DFT results

[r2SCAN meta-GGA] AuPSe in R-3: volume = 25.3 Å³/atom
[r2SCAN meta-GGA] monoclinic RuPS in No. 14: theoretical least direct gap = 1.62 eV
[r2SCAN+U] tetragonal Ni2BeOF4 in No. 141: largest atomic moment = 1.72 μB, magnetisation = 0.53 T, lead of parallel spins over the best other order = 1 meV per magnetic atom
[r2SCAN+rVV10] KB(OH)4 in I4cm: density = 2.13 g/cm³, energy above competing phases = 14 meV/atom, cohesive energy = 4.46 eV/atom